orthorhombic MgGeN2 (Pna21)
functional: DFT (r2SCAN)
band gap temperature coefficient near 300 K at fixed lattice (r2SCAN phonons): -0.433 meV/K

MgZn₂S₃ (Cmc2₁, #36)
functional: DFT (r2SCAN)
band gap temperature coefficient near 300 K at fixed lattice (r2SCAN phonons): -0.569 meV/K